DFT results

La2GeNbN5 (No. 36) | r²SCAN shifted to the HSE06 gap | refractive index at long wavelengths: 2.82 | electronic permittivity: 7.92 | refractive index at 589 nm: 3.08 | birefringence at long wavelengths: 0.256 | birefringence at 589 nm: 0.304 | onset of direct absorption at 1 per μm: 1.81 eV
Cs2KV3F12 (P-1) | r²SCAN+U shifted to the HSE06 gap | refractive index at long wavelengths: 1.51 | electronic permittivity: 2.29 | refractive index at 589 nm: 1.53 | birefringence at long wavelengths: 0.043 | birefringence at 589 nm: 0.039 | Abbe number: 33
C12H24Ba2Cl2N4NiO18 (P-1) | r²SCAN+U+rVV10 shifted to the HSE06 gap | refractive index at long wavelengths: 1.65 | electronic permittivity: 2.72 | refractive index at 589 nm: 1.68 | birefringence at long wavelengths: 0.199 | birefringence at 589 nm: 0.221 | Abbe number: 32
Fe3Te3O9(TeO3) (No. 14) | r²SCAN+U shifted to the HSE06 gap | refractive index at long wavelengths: 2.24 | electronic permittivity: 5.00 | refractive index at 589 nm: 2.37 | birefringence at long wavelengths: 0.163 | birefringence at 589 nm: 0.212 | onset of direct absorption at 1 per μm: 2.86 eV
Si2C2H3Cl5 (No. 2) | r²SCAN+rVV10 shifted to the HSE06 gap | refractive index at long wavelengths: 1.71 | electronic permittivity: 2.91 | refractive index at 589 nm: 1.73 | birefringence at long wavelengths: 0.079 | birefringence at 589 nm: 0.083 | Abbe number: 50
potassium scandium plutonium oxide K2ScPuO6 (No. 225) | r²SCAN shifted to the HSE06 gap | refractive index at long wavelengths: 2.24 | electronic permittivity: 5.03 | refractive index at 589 nm: 2.43 | Abbe number: 6.5 | onset of direct absorption at 1 per μm: 2.94 eV | calculated onset above band gap: 0.03 eV
K2Ta3Cl9 (C2/m) | r²SCAN+rVV10 shifted to the HSE06 gap | refractive index at long wavelengths: 2.27 | electronic permittivity: 5.16 | refractive index at 589 nm: 3.59 | birefringence at long wavelengths: 0.010 | birefringence at 589 nm: 0.457 | onset of direct absorption at 1 per μm: 1.97 eV
C9H14CdKN3O10 (No. 2) | r²SCAN+rVV10 shifted to the HSE06 gap | refractive index at long wavelengths: 1.63 | electronic permittivity: 2.65 | refractive index at 589 nm: 1.65 | birefringence at long wavelengths: 0.113 | birefringence at 589 nm: 0.123 | Abbe number: 50
NiSb2F8·6H2O (No. 14) | r²SCAN+U+rVV10 shifted to the HSE06 gap | refractive index at long wavelengths: 1.56 | electronic permittivity: 2.44 | refractive index at 589 nm: 1.58 | birefringence at long wavelengths: 0.047 | birefringence at 589 nm: 0.051 | Abbe number: 52
cesium potassium gold sulfide Cs3KAu6S5 (No. 157) | r²SCAN+rVV10 shifted to the HSE06 gap | refractive index at long wavelengths: 2.20 | electronic permittivity: 4.83 | refractive index at 589 nm: 2.31 | birefringence at long wavelengths: 0.198 | birefringence at 589 nm: 0.237 | Abbe number: 14
SiO2 (No. 182) | r²SCAN shifted to the HSE06 gap | refractive index at long wavelengths: 1.43 | electronic permittivity: 2.05 | refractive index at 589 nm: 1.44 | birefringence at long wavelengths: 0.002 | birefringence at 589 nm: 0.002 | Abbe number: 90 [lab value: SiO2 (amorphous): electronic permittivity = 2.15 (high-frequency dielectric constant); SiO2 (amorphous, fused silica): refractive index = 1.484 (at 313.2 nm); SiO2 (phase not stated): size of the birefringence = 0.009]
C20H12FeN8Pt (No. 2) | r²SCAN+rVV10 shifted to the HSE06 gap | refractive index at long wavelengths: 1.97 | electronic permittivity: 3.88 | refractive index at 589 nm: 2.08 | birefringence at long wavelengths: 0.410 | birefringence at 589 nm: 0.517 | Abbe number: 9.6
cesium lanthanum actinium selenide Cs3La2AcSe6 (No. 12) | r²SCAN+rVV10 shifted to the HSE06 gap | refractive index at long wavelengths: 2.21 | electronic permittivity: 4.87 | refractive index at 589 nm: 2.34 | birefringence at long wavelengths: 0.082 | birefringence at 589 nm: 0.110 | Abbe number: 11
C15H12O4 (No. 4) | r²SCAN+rVV10 shifted to the HSE06 gap | refractive index at long wavelengths: 1.86 | electronic permittivity: 3.44 | refractive index at 589 nm: 1.96 | birefringence at long wavelengths: 0.167 | birefringence at 589 nm: 0.179 | Abbe number: 7.3
Sr2ThF8 (I4/mmm) | r²SCAN shifted to the HSE06 gap | refractive index at long wavelengths: 1.46 | electronic permittivity: 2.13 | refractive index at 589 nm: 1.47 | birefringence at long wavelengths: 0.007 | birefringence at 589 nm: 0.007 | Abbe number: 93
K2Y2TeS6 (No. 12) | r²SCAN+rVV10 shifted to the HSE06 gap | refractive index at long wavelengths: 2.48 | electronic permittivity: 6.17 | refractive index at 589 nm: 2.74 | birefringence at long wavelengths: 0.251 | birefringence at 589 nm: 0.370 | Abbe number: 6.4